[PBE] ordered CuGa₀.₅Al₀.₅O₂ [#12]: formation energy from the elements = -1.69 eV per atom